Calculated properties

At the r2SCAN meta-GGA level, Ge3Sn6C (space group R3m, no. 160) (pressure: 6 GPa) shows a ΔV/V_0 of -8.427 %.